Q: What does r²SCAN+U give for K2CaOsO6 [Fm-3m]?
A: The bulk elastic modulus is 91 GPa.

Q: What does r²SCAN+rVV10 give for NaNb4W2Bi [P4/nmm]?
A: The bulk elastic modulus is 82 GPa.

Q: What does r²SCAN+rVV10 give for PtTl2 [I4/mcm]?
A: The bulk elastic modulus is 85 GPa.

Task: estimate the r²SCAN+U result for TaVO5 [P4/n].
Answer: bulk elastic modulus 53 GPa

Q: What does r²SCAN+rVV10 give for Sr3TeSe2 [Immm]?
A: The bulk elastic modulus is 43 GPa.

Task: estimate the DFT (r2SCAN) result for Hf11Sn2N10 [P-6m2].
Answer: bulk elastic modulus 202 GPa

Task: estimate the r²SCAN+rVV10 result for Bi5Te6 [Cm].
Answer: bulk elastic modulus 13 GPa

Q: What does DFT (r2SCAN) give for Al3HS4 [C2]?
A: The bulk elastic modulus is 33 GPa.

Q: What does r²SCAN+U give for Zn6Ni23FeO30 [Cm]?
A: The bulk elastic modulus is 207 GPa.

Task: estimate the r²SCAN+rVV10 result for GeAs2Te5 [Pnma].
Answer: bulk elastic modulus 10 GPa

Q: What does DFT (r2SCAN) give for TiPt2Zn [P4/mmm]?
A: The bulk elastic modulus is 198 GPa.

Task: estimate the r²SCAN+rVV10 result for Rb2MgSiTe2Se2 [P-42_1m].
Answer: bulk elastic modulus 23 GPa

Q: What does r²SCAN+rVV10 give for Ge3SeS2 [C2/m]?
A: The bulk elastic modulus is 35 GPa.

Q: What does DFT (r2SCAN) give for InRhO4 [P2_1/c]?
A: The bulk elastic modulus is 186 GPa.

Q: What does DFT (r2SCAN) give for Zr4W3Re5 [Amm2]?
A: The bulk elastic modulus is 249 GPa.

Task: estimate the DFT (r2SCAN) result for Ti4Nb4Re4Hg3 [I4/mmm].
Answer: bulk elastic modulus 171 GPa